First-principles data

crystal  space group  system  lab value  theory  result
SnGa2ZnN4  Pc, monoclinic  -  -  r²SCAN  r2SCAN-BTE phonon thermal conductivity at 300 K, maximised over all directions 66.70 W/(m K)
half-Heusler IrTaGe  -  temperature: 300, grain: 20  -  r2SCAN+rVV10  r2SCAN-BTE phonon thermal conductivity at 300 K, maximised over all directions 35.63 W/(m K); r2SCAN-BTE orientationally averaged lattice thermal conductivity at 300 K in the isotopically pure limit 37.15 W/(m K); 4-phonon to total scattering rate ratio for heat-carrying modes (phonon BTE, r2SCAN, 300 K) 4.0 %; κ-weighted median phonon MFP (r2SCAN, BTE, 300 K) 80.1 nm; r2SCAN phonon thermal conductivity in the a direction at 300 K from Boltzmann transport theory 35.63 W/(m K); phonon thermal conductivity along b at 300 K from r²SCAN Boltzmann transport calculations 35.63 W/(m K)
BaNd2BeO5  I4/mcm  temperature: 300  -  r²SCAN  r2SCAN-BTE phonon thermal conductivity at 300 K, maximised over all directions 6.00 W/(m K); r2SCAN-BTE orientationally averaged lattice thermal conductivity at 300 K in the isotopically pure limit 5.50 W/(m K); 4-phonon to total scattering rate ratio for heat-carrying modes (phonon BTE, r2SCAN, 300 K) 6.3 %; κ-weighted median phonon MFP (r2SCAN, BTE, 300 K) 34.4 nm; r2SCAN phonon thermal conductivity in the a direction at 300 K from Boltzmann transport theory 5.18 W/(m K); phonon thermal conductivity along b at 300 K from r²SCAN Boltzmann transport calculations 5.18 W/(m K)
MgZnB24C4  Imm2  temperature: 300  -  r²SCAN  r2SCAN-BTE phonon thermal conductivity at 300 K, maximised over all directions 22.96 W/(m K); r2SCAN-BTE orientationally averaged lattice thermal conductivity at 300 K in the isotopically pure limit 20.14 W/(m K); 4-phonon to total scattering rate ratio for heat-carrying modes (phonon BTE, r2SCAN, 300 K) 6.0 %; κ-weighted median phonon MFP (r2SCAN, BTE, 300 K) 22.3 nm; r2SCAN phonon thermal conductivity in the a direction at 300 K from Boltzmann transport theory 18.26 W/(m K); phonon thermal conductivity along b at 300 K from r²SCAN Boltzmann transport calculations 8.74 W/(m K)
AlCdCuS3  Cm, monoclinic  -  -  r²SCAN  r2SCAN-BTE phonon thermal conductivity at 300 K, maximised over all directions 6.93 W/(m K)
Cs3Ag2GaS4  P21/c  temperature: 300  -  r2SCAN+rVV10  r2SCAN-BTE phonon thermal conductivity at 300 K, maximised over all directions 0.31 W/(m K); r2SCAN-BTE orientationally averaged lattice thermal conductivity at 300 K in the isotopically pure limit 0.28 W/(m K); 4-phonon to total scattering rate ratio for heat-carrying modes (phonon BTE, r2SCAN, 300 K) 27.5 %; κ-weighted median phonon MFP (r2SCAN, BTE, 300 K) 8.2 nm; r2SCAN phonon thermal conductivity in the a direction at 300 K from Boltzmann transport theory 0.28 W/(m K); phonon thermal conductivity along b at 300 K from r²SCAN Boltzmann transport calculations 0.31 W/(m K)
zircon-type VLuO4  -  temperature: 300  thermal conductivity 8 W/(m K) (single crystal, along c, undoped, approximate literature average)  r²SCAN  r2SCAN-BTE phonon thermal conductivity at 300 K, maximised over all directions 7.53 W/(m K); r2SCAN-BTE orientationally averaged lattice thermal conductivity at 300 K in the isotopically pure limit 6.84 W/(m K); 4-phonon to total scattering rate ratio for heat-carrying modes (phonon BTE, r2SCAN, 300 K) 6.5 %; κ-weighted median phonon MFP (r2SCAN, BTE, 300 K) 27.5 nm; r2SCAN phonon thermal conductivity in the a direction at 300 K from Boltzmann transport theory 6.48 W/(m K); phonon thermal conductivity along b at 300 K from r²SCAN Boltzmann transport calculations 6.48 W/(m K)
SnPbGeTe3  Cm, monoclinic  temperature: 300  -  r²SCAN  r2SCAN-BTE phonon thermal conductivity at 300 K, maximised over all directions 0.96 W/(m K); r2SCAN-BTE orientationally averaged lattice thermal conductivity at 300 K in the isotopically pure limit 0.83 W/(m K); 4-phonon to total scattering rate ratio for heat-carrying modes (phonon BTE, r2SCAN, 300 K) 15.3 %; κ-weighted median phonon MFP (r2SCAN, BTE, 300 K) 6.4 nm; r2SCAN phonon thermal conductivity in the a direction at 300 K from Boltzmann transport theory 0.83 W/(m K); phonon thermal conductivity along b at 300 K from r²SCAN Boltzmann transport calculations 0.93 W/(m K)
GaLiGe2Si5As2  P21/m, monoclinic  -  -  r2SCAN+rVV10  r2SCAN-BTE phonon thermal conductivity at 300 K, maximised over all directions 5.17 W/(m K)
sulvanite VCu3S4  -  temperature: 300  -  r2SCAN+rVV10  r2SCAN-BTE phonon thermal conductivity at 300 K, maximised over all directions 10.84 W/(m K); r2SCAN-BTE orientationally averaged lattice thermal conductivity at 300 K in the isotopically pure limit 10.96 W/(m K); 4-phonon to total scattering rate ratio for heat-carrying modes (phonon BTE, r2SCAN, 300 K) 13.0 %; κ-weighted median phonon MFP (r2SCAN, BTE, 300 K) 173.7 nm; r2SCAN phonon thermal conductivity in the a direction at 300 K from Boltzmann transport theory 10.84 W/(m K); phonon thermal conductivity along b at 300 K from r²SCAN Boltzmann transport calculations 10.84 W/(m K)
perovskite WLaN3  -  temperature: 300  -  r²SCAN  r2SCAN-BTE phonon thermal conductivity at 300 K, maximised over all directions 7.83 W/(m K); r2SCAN-BTE orientationally averaged lattice thermal conductivity at 300 K in the isotopically pure limit 7.52 W/(m K); 4-phonon to total scattering rate ratio for heat-carrying modes (phonon BTE, r2SCAN, 300 K) 5.6 %; κ-weighted median phonon MFP (r2SCAN, BTE, 300 K) 15.2 nm; r2SCAN phonon thermal conductivity in the a direction at 300 K from Boltzmann transport theory 7.83 W/(m K); phonon thermal conductivity along b at 300 K from r²SCAN Boltzmann transport calculations 7.83 W/(m K)
TiHfO4  P-1, triclinic  -  -  r²SCAN  r2SCAN-BTE phonon thermal conductivity at 300 K, maximised over all directions 6.23 W/(m K)